Computed values

Within HSE06, Cu1 Lu1 Te2 [#156] is found to have a calculated direct gap E$_{g}$^dir of 2.14 eV and a calculated band gap in the presence of spin-orbit coupling of 0.96 eV.
Ba1 In1 Sb1 [#156] was studied in r²SCAN+rVV10, where its modulus of rigidity equals 17 GPa and its elastic modulus equals 44 GPa.
Pr2Ru3Ge5 [Ibam] was studied in r²SCAN (remark: 4f levels left out), where its calculated energy band gap equals 0.00 eV.
ErYAl [Pnma] was studied in r²SCAN, where its mean formation energy of a set of vacancies equals 1.54 eV.
B2 Os1 Sc1 [#62] was studied in r²SCAN+rVV10, where its E$_{f}$ equals -0.74 eV per atom.
Within the study of adsorption in HSE06+D4 (starting from r²SCAN's structures), Cu1 Ni1 Ti1 (103) [#107] is found to have an E$_{ads}$(N) from HSE06+D4 of -2.77 eV.
Within r²SCAN, B4 Ta2 Zr1 (100) [#71] is found to have a surface energy per unit area of 3.39 J m⁻².
As2 Li8 Se1 [#71] was studied in r²SCAN+rVV10, where its atomic volume equals 15.3 Å³ per atom.
Within a search for hops corrected in HSE06 (with a learned potential, which alone relaxed some or all structures), Ca1 O6 V2 [#12] (remark: here with no correction for the supercell's size) is found to have a HSE06 migration barrier of interstitial Cu along the lowest-energy path of 0.337 eV.
Within r²SCAN, In3 Pt12 Ti1 [#123] is found to have a mean formation energy of a set of vacancies of 1.07 eV.
Within PBE0, Sr3LaMg8(PO4)8 [P3] (remark: the magnetic order is undecided) is found to have a magnetic moment of 0.02 μ_B/atom.
Co3 Cu1 Dy3 [#63] was studied in r²SCAN, where its density ρ equals 9.41 g cm⁻³, its signed distance to the hull of all other phases (positive above) equals 32 meV per atom and its electronic DOS g(E$_{F}$) equals 0.35 per eV per atom.
Within r²SCAN+rVV10, La3 Pd4 (4-3-11) [#148] is found to have a workfunction of 3.07 eV.
Neutral Vac$_\text{Se}$ in Fe1 Se5 V2 [#63] (Se-rich growth conditions) was studied in r²SCAN+rVV10, where its energy of formation equals 1.21 eV.
Within r²SCAN, Cd1 Mg2 Te3 [#36] is found to have an atomic volume of 34.2 Å³ per atom.
Dy1 K1 O2 [#166] was studied in optB86b-vdW, where its atomic volume equals 15.9 Å³ per atom.